At the DFT (LDA) level, single-layer AlGaS2Se with the α-In2Se3 structure, layer sequence S–Al–Se–Ga–S from the bottom (the polar form is the one with its fourfold metal below, in a form with sixfold metals and the middle anion centred (AbCaB), on the polar form's lattice) (remark: not checked against measurements) shows an energy relative to the polar form of -115.44 meV per 5-atom cell.
At the HSE06-D3(BJ) level, the band of the O-H stretch of weakly hydrogen-bonded OH bonded to Si (the higher in wavenumber of 2 such; 2 modes per cell) at the reacting site before the step O-H* + SiMe3(NMe2) → O-SiMe3* + HNMe2 on hydroxylated (101) face of α-cristobalite SiO2 with 4.9 OH nm⁻² present as single silanols (1.6 nm² cell) (remark: such values missed their lab check in r2SCAN+rVV10) shows a harmonic wavenumber (intensity-weighted mean) of 3840 cm-1.
According to BEEF-vdW on rescaled rev-vdW-DF2 geometries, F substituting for one Ni atom 3.4 Å beneath the (100) surface of ferromagnetic Ni (remark: the same calculation in rev-vdW-DF2 missed its lab check on pure metals) has a substitution energy (F taken from gaseous HF minus ½ H2, Ni returned to ferromagnetic solid Ni) of 2.88 eV and a segregation energy (from the like site 5.2 Å deep, negative if this site is favored) of 0.01 eV.
At the rev-vdW-DF2//r2SCAN+rVV10 level, the reaction Ga(C2H5)2* + F* → Ga vacancy + GaF(C2H5)2(g) at a top Ga atom (originally bonded to 6 F) on GaF3(01-12) at its sixfold site (2.01 nm² cell) (remark: not checked against measurements; a state may be metastable) shows a desorption energy of the etch product of 2.42 eV.